{"compound": "cubic Cu", "space_group": "Fm-3m, no. 225", "system": "P-P pair (P on Cu's site), supercell size: 108 sites", "method": "DFT-r2SCAN", "remark": "this method missed its lab check on indium's pairs in Cu and Ag; the two sharing one site, which wasn't tried, may be lower", "binding energy (of the most stable configuration found, positive if they attract) [eV]": 0.026}